Calculated properties

InGa2AlP4 (I-4, #82), substitutional tin on the aluminum site, 1/5 substitution | r2SCAN | lattice parameter along the a axis 5.609 Å | cell parameter along the c axis 11.15 Å | average nearest-neighbor distance at the 4-coordinate dopant site 2.567 Å | per-atom volume change ΔV/V0 1.599 %
Sr2Ag3Zn4Sn (C222, #21), substitutional gallium on the zinc site (site 1 of 3), 1/12 substitution | r2SCAN | lattice parameter along the a axis 6.264 Å | b lattice parameter 6.320 Å | cell parameter along the c axis 11.18 Å | average nearest-neighbor distance at the 4-coordinate dopant site 2.635 Å | per-atom volume change ΔV/V0 0.007 %